First-principles data

PBEsol ΔSCF on r²SCAN+rVV10 geometries run on TiN(111) with a mixed O/OH termination (O:OH = 2:1) filling all sites of the next N layer, surface O atom (bonded to 3 Ti; accepting an H bond from N; 0.1 Å below the adsorbate-free surface's top heavy atom; one of 3 alike) beside reacted Mo(NMe2)4 (turned into C8H27MoN4 (with H3 from the slab, on O)), θ = 1.08 nm⁻² (remark: its lab check passed, but had no case like this; an idealized termination; other products may be lower) finished: O 1s core-electron binding energy (CEBE) from EF on a scale anchored to one measured line = 530.29 eV
PBEsol ΔSCF on r²SCAN+rVV10 geometries run on adsorbate-free Rh(111), O atom (bonded to H and C, and to Rh of the surface) of intact adsorbed MeOH, θ = 1.01 nm⁻² finished: O 1s core-electron binding energy (CEBE) from EF on a scale anchored to one measured line = 532.93 eV
HSE06 ΔSCF on r²SCAN+rVV10 geometries run on amorphous InGaZnO4 with 6.9 OH per nm², surface O atom (bonded to Zn and Ga, and to O of the adsorbate; 0.5 Å below the adsorbate-free surface's top heavy atom) beside adsorbed atomic O, coverage 0.86 per nm² (remark: its lab check passed, but had no case like this; one small patch, and a learned potential made the glass; the surface is metastable, as it has a lower form; a bond of the surface opens) finished: O 1s core-level binding energy (CLBE, from the surface's pre-adsorption vacuum level, aligned to one measured peak) = 536.99 eV, O 1s core-level shift with respect to the substrate line = 2.45 eV
r²SCAN ΔSCF on r²SCAN+rVV10 geometries run on pristine (-111) facet of m-HfO2, surface O atom (bonded to 2 Hf, and to Al of the adsorbate; level with the adsorbate-free surface's top heavy atom) beside intact adsorbed AlEt3, θ = 0.76 nm⁻² (remark: its lab check passed, but had no case like this) finished: O 1s core-level binding energy (CLBE, from the surface's pre-adsorption vacuum level, aligned to one measured peak) = 535.15 eV, O 1s core-level shift with respect to the substrate line = -0.34 eV, O 1s initial-state shift vs. the substrate line = -0.75 eV, O 1s XPS shift due to final-state effects, measured from the substrate's own peak = 0.41 eV
PBEsol ΔSCF on r²SCAN+rVV10 geometries run on a-SiO2 (4.1 OH/nm²), surface O atom (bonded to Si; accepting an H bond from N, accepting an H bond from O; 0.2 Å below the adsorbate-free surface's top heavy atom) beside reacted NMe3 (turned into C3H10N (with H from the slab, with no bond to the surface)), θ = 0.69 nm⁻² (remark: its lab check passed, but had no case like this; one small patch, and a learned potential made the glass; the surface is metastable, as it has a lower form; other products may be lower) finished: O 1s core-level binding energy (CLBE, from the surface's pre-adsorption vacuum level, aligned to one measured peak) = 536.12 eV, O 1s core-level shift with respect to the substrate line = -2.04 eV
r²SCAN ΔSCF on r²SCAN+rVV10 geometries run on Mo(110), with half a layer of O in threefold hollows (2×1), surface O atom (bonded to 3 Mo, and to Si of the adsorbate; 0.1 Å above the adsorbate-free surface's top heavy atom) beside intact adsorbed SiF4, coverage 0.89 per nm² (remark: its lab check passed, but had no case like this; partly dissociated, with a bond stretched by over 18%; at best metastable, as a reacted form is lower) finished: O 1s core-electron binding energy (CEBE) from EF on a scale anchored to one measured line = 531.50 eV
PBEsol ΔSCF on r²SCAN+rVV10 geometries run on pristine RuAl(110), O atom (bonded to C and Ti, and to Al of the surface; one of 2 alike) of intact adsorbed Ti(OMe)4, θ = 1.00 nm⁻² (remark: its lab check passed, but had no case like this) finished: O 1s core-electron binding energy (CEBE) from EF on a scale anchored to one measured line = 531.37 eV
LAK ΔSCF on r²SCAN geometries run on amorphous HfO2 between TiN(001) electrodes, O atom (bonded to 2 Hf at 2.00 Å and 1 Ti at 2.04 Å; 2.9 Å from the defect's centre; 2.0 Å into the amorphous HfO2 from the electrode's outer plane) at O on N's site (in the electrode's outer plane) in a stack (remark: atoms' shifts narrowly missed their lab check; one small model of the interface; the stack has a lower, rebuilt form; the oxide's binding energies are probably too high) finished: BE(O 1s) from the Fermi level after calibration against a single measured line = 531.02 eV